1. Fe1 Ge3 Mn2 [Cmmm, #65], neutral germanium vacancy (site 1 of 2), cell size N_atoms = 36: GGA-PBEsol density of states N(E) averaged over approximately EF ± 0.4 eV 0.607 states/eV per atom, spin polarisation in the vicinity of the Fermi level -16.28 %, maximum local spin moment 2.261 μ_B